FeCoPd2As2 [P-4m2] by DFT (r2SCAN) (remark: doubtful) → D(E) averaged from about 0.4 eV below to about 0.4 eV above EF 0.442 states/eV per atom, near-EF spin polarization -22.21 %, shear modulus (VRH average) 30.53 GPa, isotropic Young's modulus in the Voigt–Reuss–Hill (VRH) scheme 85.32 GPa, second-order elastic constant C11 187.3 GPa, second-order elastic constant C12 98.66 GPa
barium yttrium oxide [Fd-3m, cubic], Ca on the Ba site (Ca_Ba), 1 out of 8 by DFT (r2SCAN) → a-axis lattice constant 9.913 Å, ⟨dNN⟩ (dopant site, 4-fold coordination) 2.320 Å, relative change in mean atomic volume -1.304 %
Ba3La2Y2O9 [R3, rhombohedral] by DSH → calculated energy band gap 5.75 eV
RbSe [P31m, No. 157], substitutional K on the Rb site (site 1 of 2), site fraction 1/18 by DFT (r2SCAN) → a-axis lattice constant 9.315 Å, lattice parameter c 6.249 Å, ⟨dNN⟩ (dopant site, 6-fold coordination) 3.378 Å, relative change in mean atomic volume -0.612 %
Sc2MoGa5 [I4mm], (100) surface, 12.3 Å film by DFT (r2SCAN) → average distance from each atom to its closest neighbor 2.626 Å, separation of the film's two opposite outermost atomic planes 11.72 Å, min. internuclear distance 2.497 Å
Hf5C4N [C2/m, monoclinic] by DFT-PBEsol → atomic volume 12.1 Å³ per atom
RhNi4Cu4 [I4/mmm] by DFT (r2SCAN) (remark: doubtful: it includes the strain energy of another functional's geometry) → formation energy 0.07 eV atom⁻¹
Cu3AsS4 [I-42m], Sn substituting for S, 1 in 16 by DFT (r2SCAN) → D(E) averaged from about 0.4 eV below to about 0.4 eV above EF 0.265 states/eV per atom
BaCaZnBi2 [Cmc2_1, orthorhombic], (100) facet, d_slab = 4.8 Å by PET-OMat-S (machine-learned potential) → specific surface energy 0.49 J m⁻²
Ru6Al5P [Immm], neutral Al-on-Ru antisite (next to 6 Al, 2 P and 6 Ru), 24-atom cell by DFT (r2SCAN) → D(E) averaged from about 0.4 eV below to about 0.4 eV above EF 0.259 states/eV per atom
RhIr2Te6 [C2/m, monoclinic], (100) facet, d_slab = 10.0 Å by r²SCAN+D3(BJ) → specific surface energy 0.84 J m⁻²
ZrNi6Sb [P4/mmm, tetragonal] by DFT (r2SCAN) → D(E) averaged from about 0.4 eV below to about 0.4 eV above EF 0.538 states/eV per atom
CaNi8 [I4/mmm], neutral N interstitial, 27-atom cell, from the pure elements by vdW-DF2 (remark: doubtful: it includes the strain energy of another functional's geometry) → E_form 0.91 eV
CaIn2SnBi2 [Pmc2_1, orthorhombic], (110) facet, d_slab = 8.6 Å by N12 → calculated energy band gap 0.00 eV
SrPtSb [P-6m2], (11-20) surface, 6.8 Å film by DFT-PBEsol → specific surface energy 1.01 J m⁻²
Ta2W2Mo3P7 [P3m1, trigonal], neutral interstitial Ta (Ta_i), periodic cell with 56 atoms by vdW-DF → D(E) averaged from about 0.4 eV below to about 0.4 eV above EF 0.407 states/eV per atom